Simulation summary

Crystal	Space group	System	Method	Remark	Surface energy per unit area [J/m2]
(11-20) hexagonal SrPtZn surface	No. 194	4.3 Å slab	PBEsol	-	0.90
La2AsSb	P4/mmm	(110) surface, 15.7 Å film	HSE06	doubtful: it includes the strain energy of another functional's geometry	0.52
(010) orthorhombic GaO surface	No. 71	7.9 Å slab	HISS	doubtful: it includes the strain energy of another functional's geometry	0.54
(100) stannite Cu$_{2}$HgGeS$_{4}$ surface	No. 121	8.2 Å slab	HSE12	doubtful: it includes the strain energy of another functional's geometry	0.95
(110) tetragonal CdCN$_{2}$ surface	No. 122	13.8 Å slab	PET-OMAD-S (machine-learned potential)	-	0.28
(010) orthorhombic FrHPo surface	No. 38	12.5 Å slab	PBEsol	doubtful	0.15
(11-20) hexagonal LaRhP surface	No. 194	8.2 Å slab	HSE06	doubtful: it includes the strain energy of another functional's geometry	1.38
(101) tetragonal W$_{4}$Rh$_{5}$Zn surface	No. 123	8.2 Å slab	HSE06	doubtful: it includes the strain energy of another functional's geometry	3.05
Hf2PdNi3Al2	P3m1	(11-20) surface, 10.2 Å film	r2SCAN	-	2.17
(101) tetragonal MgScNi surface	No. 123	9.1 Å slab	HSEsol	doubtful: it includes the strain energy of another functional's geometry	1.53
(010) orthorhombic SrAgAl$_{2}$Si surface	No. 44	4.4 Å slab	r2SCAN+SOC	-	0.92
(100) tetragonal K$_{4}$OBr$_{2}$ surface	No. 139	10.2 Å slab	HSEsol+SOC	doubtful: it includes the strain energy of another functional's geometry	0.19
(100) tetragonal Rb$_{2}$NaMnF$_{6}$ surface	No. 139	8.8 Å slab	PET-OMat-S (machine-learned potential)	-	0.36
Sr3SiCl2	Immm	(100) surface, 12.2 Å film	TM	doubtful: it includes the strain energy of another functional's geometry	0.51
BaRhZn2	R3m	(11-20) surface, 6.5 Å film	PET-OMat-S (machine-learned potential)	-	0.64
(100) tetragonal MgCu$_{2}$Zn$_{4}$ surface	No. 139	9.5 Å slab	r2SCAN	-	1.26
LaOH	R-3m	(11-20) surface, 4.0 Å film	r2SCAN+D4+SOC	-	0.93
(100) tetragonal GeSc$_{2}$Te$_{4}$ surface	No. 119	11.6 Å slab	PET-OMat-S (machine-learned potential)	-	0.15
(110) antifluorite Li$_{2}$O surface	-	14.6 Å slab	MACE-MPA-0 (machine-learned potential)	-	0.86
(11-20) trigonal ordered AlAs$_{0.5}$Sb$_{0.5}$ surface	No. 156	8.3 Å slab	PBEsol	-	0.56
(101) tetragonal Ca$_{5}$Pd$_{4}$Ag surface	No. 123	10.3 Å slab	HISS	doubtful: it includes the strain energy of another functional's geometry	1.09
Mg5Sb	Cmmm	(100) surface, 8.9 Å film	r2SCAN	-	0.65
NiCu8Ga6	R-3	(10-11) surface, 11.0 Å film	HSE06	doubtful: it includes the strain energy of another functional's geometry	1.14
(100) orthorhombic Sr$_{2}$Pd$_{2}$Ga surface	No. 71	8.6 Å slab	HSE06	doubtful: it includes the strain energy of another functional's geometry	0.76